Within DFT-PBEsol, nickel (Ni) [#225] (under [111] uniaxial tensile stress) (remark: past the first instability in PBEsol) is found to have a magnetic moment per 1-atom cell at 30% tensile strain of 0.66 μ_B.
Within DFT-PBEsol, trinickel aluminide (Ni3Al) [#221] (L12-ordered, fully relaxed [111] tensile test) (remark: past the first instability in PBEsol) is found to have a magnetic moment per 4-atom cell at 27.5% tensile strain of 0.51 μ_B and a magnetic moment per 4-atom cell at 30% tensile strain of 0.57 μ_B.